DFT results

ordered W0.5Mo0.5Rh (space group I4/mmm, No. 139) was studied in r2SCAN, where its mean density of states in a window of roughly ±0.4 eV centred on EF equals 0.556 states/eV per atom.
Se-site Te in S7 Se1 V1 W3 (space group P3m1, No. 156) (1 out of 4) was studied in r2SCAN, where its mean density of states in a window of roughly ±0.4 eV centred on EF equals 0.128 states/eV per atom, its spin polarization P close to the Fermi level equals -41.97 %, its total magnetic moment per cell equals 3.68 μB and its highest spin magnetic moment among all atomic sites equals 0.923 μB.
Within r2SCAN, Zr-site Re in rock salt zirconium nitride (1 out of 16) is found to have a mean density of states in a window of roughly ±0.4 eV centred on EF of 0.337 states/eV per atom.
Within GAM, Mo6 Ta5 W1 (space group Immm, No. 71) is found to have a mean density of states in a window of roughly ±0.4 eV centred on EF of 0.687 states/eV per atom.
A neutral Pd vacancy in As3 Pd2 Sr3 (space group P21/m, No. 11) (32 atoms per supercell) was studied in PBEsol, where its mean density of states in a window of roughly ±0.4 eV centred on EF equals 0.371 states/eV per atom.
Within r²SCAN+rVV10, Al2 Co1 Cu2 Pt1 Zr2 (space group P-4m2, No. 115) is found to have a mean density of states in a window of roughly ±0.4 eV centred on EF of 0.557 states/eV per atom.
Within OFR2, Ni6In2SnSb (space group P2) is found to have a mean density of states in a window of roughly ±0.4 eV centred on EF of 0.620 states/eV per atom.
Within r2SCAN, a neutral N interstitial in Ba2MgSbO6 (space group Fm-3m) (30-atom cell) is found to have a mean density of states in a window of roughly ±0.4 eV centred on EF of 0.081 states/eV per atom.
Au-site Cu in Ag2 Au1 (space group Immm, No. 71) (1 out of 9) was studied in PBEsol, where its mean density of states in a window of roughly ±0.4 eV centred on EF equals 0.271 states/eV per atom.
Within LDA, Mo2STe3 (space group Pm) is found to have a mean density of states in a window of roughly ±0.4 eV centred on EF of 0.369 states/eV per atom.
A neutral Ca vacancy in Ca1 La1 Pt4 (space group F-43m, No. 216) (24 atoms per supercell) was studied in r2SCAN, where its mean density of states in a window of roughly ±0.4 eV centred on EF equals 0.575 states/eV per atom.
Ir substituting for Ru in RuO2 (space group Pa-3) (1 in 8) was studied in HSE06, where its mean density of states in a window of roughly ±0.4 eV centred on EF equals 0.228 states/eV per atom.
bismuth oxytelluride (Bi2O2Te) (space group I4/mmm, No. 139) was studied in mBEEF, where its mean density of states in a window of roughly ±0.4 eV centred on EF equals 0.054 states/eV per atom.
Sc-site Y (next to 12 Ga) in Cu2 Ga9 Sc3 (space group Immm, No. 71) (11.1% Y doping) was studied in HSE06, where its mean density of states in a window of roughly ±0.4 eV centred on EF equals 0.290 states/eV per atom.
Within r2SCAN, a neutral Zn vacancy (site 2 of 3) in Ag1 Pt4 Zn5 (space group P4/mmm, No. 123) (40 atoms per supercell) is found to have a mean density of states in a window of roughly ±0.4 eV centred on EF of 0.230 states/eV per atom.
Co-site Ga in Co4 Ni4 Pt5 (space group P-1, No. 2) (1 out of 8) was studied in r2SCAN, where its mean density of states in a window of roughly ±0.4 eV centred on EF equals 0.826 states/eV per atom, its spin polarization P close to the Fermi level equals -59.68 %, its total magnetic moment per cell equals 22.98 μB and its highest spin magnetic moment among all atomic sites equals 2.102 μB.